Computed values

compound  symmetry  system  theory  remark  formation energy from the elements [eV atom⁻¹]
orthorhombic RuCr3  Cmcm  -  MS1  doubtful: it includes the strain energy of another functional's geometry  0.2
rhombohedral Bi2ZnK2Na2  R-3m  -  PET-OMat-S (machine-learned potential)  -  -0.3
Sr4Ga2C  I41/amd  -  DFT-r2SCAN  -  0.0
trigonal Hg5Pb3S7Se  P3m1  -  DFT-r2SCAN  doubtful  -0.3
triclinic VMo2Te4  P-1  -  DFT-r2SCAN  doubtful  -0.3
monoclinic InSc2YN4  Cm  -  DFT-HSE06  doubtful: it includes the strain energy of another functional's geometry  -1.4
orthorhombic Sc2SbS  Pmmn  -  optB88-vdW  -  -1.5
monoclinic WLiAgO4  C2  chemically ordered, C2  DFT-r2SCAN  -  -1.6